PET-OMat-S (machine-learned potential) gives zinc incorporated on the bismuth sublattice (site 3 of 3) in Bi3InS6 (Cm, monoclinic) (1/9 substitution) (remark: doubtful: it includes the strain energy of another functional's geometry) a substitution energy E_sub of 0.25 eV.
HSE06 predicts that a (100) slab of Ge4IrRh (I41/amd, tetragonal) (8.3 Å thick film) (remark: doubtful: it includes the strain energy of another functional's geometry) has a surface formation energy of 1.15 J/m^2.
r2SCAN predicts that a (100) slab of Al5Co2Ni (I4mm, tetragonal) (9.9 Å thick film) has a work function φ of 4.57 eV.
PBEsol predicts that a (0001) slab of Au (gold) (R-3m, rhombohedral) (4.8 Å thick film) (remark: doubtful) has a work function φ of 5.62 eV. In experiments on Au (Fm-3m), the work function is 5.31 eV (photoelectric).